| compound | symmetry | method | density of states N(E) averaged over approximately EF ± 0.4 eV [states/eV per atom] |
|---|---|---|---|
| S8TaZr3 | R-3m | DFT (PBEsol) | 0.309 |